Simulation summary

Within PBEsol+DMFT, a neutral Pd vacancy (V_Pd) (site 1 of 4) in MgFe2Pd9 [P4/mmm, #123] (48-atom host supercell) is found to have a maximum long-time d-shell magnetic moment in the paramagnetic phase of 2.985 Bohr magnetons and a largest instantaneous d-shell moment m_inst of 3.091 Bohr magnetons. Within PBEsol+DMFT, Zr2PtNi2 [P4/mbm, #127] is found to have a maximum long-time d-shell magnetic moment in the paramagnetic phase of 0.028 Bohr magnetons, a largest instantaneous d-shell moment m_inst of 1.029 Bohr magnetons and a quasiparticle mass enhancement of 1.073. Zr6NO2 [Pnnm] was studied in r2SCAN meta-GGA, where its electronic density of states near the Fermi level (within about 0.4 eV) equals 0.547 states/eV per atom. Within DFT (PBEsol), the (10-10) surface plane of Pb6Se5Te [P-3m1, #164] (d_slab = 3.8 Å) is found to have an EA of 3.8 eV. Within rev-vdW-DF2, Li2H6SO3 [Amm2, #38] is found to have a cell volume per atom of 9 A^3/atom. Ni2AuSn4 [R-3m] was studied in DFT-LDA, where its electronic density of states near the Fermi level (within about 0.4 eV) equals 0.386 states/eV per atom. Within HSE06 hybrid DFT, the (110) surface plane of Ti2NbRu3 [P4/mmm, #123] (d_slab = 8.7 Å) (remark: doubtful: it includes the strain energy of another functional's geometry) is found to have a surface energy σ of 2.7 J/m². Within r2SCAN meta-GGA, the (11-20) surface plane of SrPtGa [P-6m2, #187] (d_slab = 8.6 Å) is found to have a surface energy σ of 0.9 J/m².